orthorhombic Ge3Si3N8 in Imm2, +1% (001) biaxial strain by GGA-PBE → largest Ge–ligand distance in the first coordination shell 2.010 Å, strain component in the direction normal to (001) -0.760 %
monoclinic Ga3PAs2 in Cm, +1.2% uniaxial strain parallel to [001] by PBE+D3(BJ) → directional harmonic mean hole mass ⟨1/m_h*⟩⁻¹ 0.132 m_0, E(ε) − E(0) 0.952 meV per atom, uniaxial stress σ (positive in tension) 1.162 GPa